Within HSE06, niobium on the uranium site (Nb_U) in AlB2-type uranium diboride (1/12 substitution) is found to have a near-Fermi-level density of states (DOS, window half-width ≈ 0.4 eV) of 0.491 states/eV per atom.